Calculated properties

pristine RuAl (110) facet, surface Ru atom (bonded to 6 Al and 4 Ru, and to Cl of the adsorbate; level with the adsorbate-free surface's top heavy atom; one of 4 alike) beside reacted SiMeCl3 (split into CH3Si (on Al and Ru) and 3 × Cl (on Al and Ru)), adsorption density 1.00 nm⁻²
functional: r2SCAN ΔSCF on r2SCAN+rVV10 geometries
remark: its lab check passed, but had no case like this; other products may be lower
Ru 3d5/2 chemical shift referenced to the substrate's own Ru 3d5/2 line: -0.09 eV
initial-state contribution to the Ru 3d5/2 core-level shift relative to the substrate peak: 0.01 eV
final-state (screening) contribution to the Ru 3d5/2 binding energy shift from the substrate line: -0.10 eV